First-principles data

Task: estimate the DFT-r2SCAN result for orthorhombic Ba2Ni3Ge2 (space group Pmma, #51).
Answer: real part of the dielectric constant at a wavelength of 633 nm -1.7 and imaginary part of the dielectric constant at a wavelength of 633 nm 14